DFT results

grain-boundary diffusion of Nb along the Σ11 (113)[1-10] symmetric tilt boundary of fcc Ir / r2SCAN (remark: this method missed its lab check) / segregation energy from the Ir lattice interior, most stable bulk site as reference (negative = stable segregation) -0.09 eV